Calculated properties

Ca3Ag2Zn in C2/m, Cd_Ag, 1 in 8 / MS-PBEl / near-Fermi-level density of states (DOS, window half-width ≈ 0.4 eV) 0.678 states/eV per atom
Ti4CoCu3 in P4mm / r2SCAN+rVV10 / near-Fermi-level density of states (DOS, window half-width ≈ 0.4 eV) 0.847 states/eV per atom
Ir4Cu in I4/m, Ag_Cu, 1 in 8 / vdW-DF3-opt1 / near-Fermi-level density of states (DOS, window half-width ≈ 0.4 eV) 0.958 states/eV per atom
La3Ga3Ge in Imm2 / DFT (PBEsol) / lowest zone-centre optic mode frequency (negative when imaginary) 54.13 cm-1
Pt2GeSn(1 0 0) surface in Pmmn, 6.0 Å film / HSE06 hybrid DFT (remark: doubtful: it includes the strain energy of another functional's geometry) / surface energy 1.10 J/m2
ScBiS3(1 0 0) surface in P21/m, 18.3 Å film / r2SCAN+SOC (remark: doubtful: it includes the strain energy of another functional's geometry) / surface energy 0.59 J/m2
Y3Se2S2(0 0 1) surface in C2/m, 20.4 Å film / r2SCAN meta-GGA / surface energy 0.53 J/m2
Cs2LiSb in Cmcm, (010) surface, 13.1 Å film / DFT (PBEsol) / surface energy 0.45 J/m2
Tl2O2ClBr in Pmm2, Se substituting for Br, 1 in 4 / r2SCAN+D3(BJ) / ΔE_sub 1.99 eV
CaAuCuGe2 in I-4m2, neutral Cu vacancy, 25-atom cell / DFT (PBEsol) / near-Fermi-level density of states (DOS, window half-width ≈ 0.4 eV) 0.360 states/eV per atom
Sc8P3S4 in C2/m, As substituting for P (site 2 of 2), 1 in 6 / r2SCAN meta-GGA / unit-cell parameter a 10.45 Å / b-axis length 10.47 Å / c lattice constant 7.388 Å / mean distance between the dopant and its 6 nearest neighbours 2.657 Å / change in average atomic volume 0.766 %
Co7Pt in Fm-3m / PBEsol+SOC / net spin moment 1.49 Bohr magnetons per atom